Crystal, Space group, System, Method, Remark, Result, measured
Sr3Ta2O8, R-3m, -1% uniaxial strain along [1-100], MACE-MPA-0 (machine-learned potential), -, volume 16.4 Å³/atom, -
Hf8GaN4, I4/m, -, MACE-MPA-0 (machine-learned potential), -, lowest optical phonon at the zone centre (negative if imaginary) 45.48 cm⁻¹, -
Rb2Sc2Bi2Te, I4/mmm, -, optB88-vdW, -, density of states within about 0.2 eV of the Fermi level 0.323 states/eV per atom, -
InGaZnO4 (IGZO), R3m, +3% [11-20]/[1-100] shear strain, r²SCAN, -, mean electron effective mass 0.22 m_e, unstrained InGaZnO4 (amorphous): electron mass = 0.34 m_e
AuCu2Hg, I-4m2, -, BEEF-vdW, -, formation energy 0.15 eV/atom, -
In4GaAlAs6, Cm, -, TPSS, doubtful: the gap is so narrow that the bands may be crossed or inverted, calculated smallest direct gap 0.022 eV, -
Sn2Ge2Si3, R3m, (0001) in-plane biaxial strain of +1.6%, GGA-PBEsol, -, "energy relative to the unstrained cell 5.122 meV/atom; mean in-plane stress, positive in tension 2.174 GPa", -
Ta3PdSi3, C2/m, in the Zr3PdSi3 lattice, GGA-PBEsol, "doubtful: the average over energy may be far from the value at the Fermi level itself, and can even change the other way", density of states within about 0.4 eV of the Fermi level 0.496 states/eV per atom, -
ordered Mo0.5W0.5Te2, P-6m2, -, r²SCAN+rVV10, -, volume 25.8 Å³/atom, -
monoclinic tungsten trioxide, P21/c, +4.5% [010]/[001] shear strain, r²SCAN+SOC, -, mean electron effective mass 0.47 m_e, "unstrained WO3 (P21/c): electron mass = 0.9 m_e (298 K, approximate value)"
Cd5ZnSe3Te3, P3m1, -, PET-MAD-S 1.6 (machine-learned potential), -, elastic constant C44 10.89 GPa; Poisson's ratio (Hill average) 0.350; longitudinal speed of sound in a polycrystal 3.339 km/s; transverse speed of sound in a polycrystal 1.603 km/s; elastic Debye temperature 171.0 K, -
PdNSe2F6, Cmmm, -, r²SCAN+D3(BJ), -, formation energy -0.89 eV/atom, -
Lu4ScCd5, P4/mmm, -, MS-B86bl, doubtful: it includes the strain energy of another functional's geometry, formation energy -0.34 eV/atom, -
In3NAsSb, Cm, "Cm site ordering, fraction of unlike pairs = 33%", GGA-PBEsol, -, density of states within about 0.4 eV of the Fermi level 0.197 states/eV per atom, -
TaMo3Se6Te2, Cm, uniaxially strained by +1% along [100], rVV10, -, "density of states within about 0.4 eV of the Fermi level 0.422 states/eV per atom; energy relative to the unstrained cell 0.318 meV/atom; uniaxial stress, positive in tension 0.401 GPa", -
CuAuSn, I4/mmm, -, GGA-PBEsol, -, density of states within about 0.2 eV of the Fermi level 0.295 states/eV per atom, -